DFT results

Calculations on a TaC(100) contact to WSSe monolayer (S side down) with r2SCAN+rVV10 with HSE06 band edges (remark: this method failed a lab check: a barrier's change between two contacts, against spectra) yield an n-SBH of 0.185 eV and a p-SBH of 1.745 eV.

With HSE06, we obtain for Si(110)/CoSi2(110) heterointerface with C atoms occupying Si sites (incorporated dose: 1.59x10^14 at/cm2) (remark: another sort of site lies lower; a lone dopant may differ; an idealized interface; the same calculation in r2SCAN failed its lab check) an electron Schottky barrier height of 0.47 eV and a p-type SBH of 0.68 eV.

With r2SCAN+rVV10 with HSE06 band edges, we obtain for P63mc CdSe(11-20) on Pm-3m Ca3SnO(110) a ΔEv (film relative to the substrate) of -1.95 eV and a ΔEc (film relative to the substrate) of -0.73 eV.

Calculations on an orthorhombic Cu3Sn(001)/PbFCl-type LaSF(001) Schottky contact with r2SCAN+rVV10 with HSE06 band edges (remark: this method failed a lab check: a barrier's change between two metals on one substrate) yield an n-SBH of -0.05 eV and a p-SBH of 2.41 eV.